[r²SCAN on HSE06 geometries] 4H-silicon carbide, Mg–Ti complex (Mg_Si–Ti_Si), 4H polytype, charge 0, spin 1, on the quasi-cubic site of Si and the quasi-cubic site of Si, about C1 symmetry, nucleus: Si with 4 C at 1.84 to 1.88 Å, 3.78 Å from the atom with the most spin (remark: the ground state is unsure): net unpaired spin inside the atomic Voronoi polyhedron = -0.002 electrons
[r²SCAN on HSE06 geometries] monoclinic hafnium oxide (P2_1/c), F–S complex (F_O–S_O), charge 0, spin 1/2, on the O site with 3 Hf at a mean 2.08 Å and the O site with 3 Hf at a mean 2.08 Å, about C1 symmetry, nucleus: Hf with 7 O at 2.05 to 2.27 Å, 3.49 Å from the atom with the most spin (remark: hardly checked against measurements for such a metal; this charge is never the stable one; the orbital term is left out, and may be large; the isotropic part lacks core polarization): Hf-177 isotropic HFCC = 6.80 MHz, ¹⁷⁷Hf dipolar HFC A_dip (A∥ = A_iso + 2A_dip) = -0.37 MHz
[LDA on rescaled PBEsol geometries] cubic Rh (rhodium) (Fm-3m), [1-12] step on the (110) surface, single-layer height, without reconstruction (remark: the same calculation in r2SCAN+rVV10 missed its lab check; not converged with the slab's thickness or the k-mesh; sensitive to numerical error, as the lowest step costs so little): edge energy per length divided by that of the step parallel to [1-10] = 247.55
[harmonic transition-state theory on RPBE//rev-vdW-DF2] CH3CNCH(CH2)CH2* dissociation to CH2CH(CH2)N* + CH3C* on NiAl(100)-Al: log10(kf/s⁻¹) at 200 °C = 6.1, log10(kf/s⁻¹) at 300 °C = 7.2, log10(kf/s⁻¹) at 400 °C = 8.0, log10 of the reverse reaction rate per site in s⁻¹ at unit coverages and 300 °C = -0.3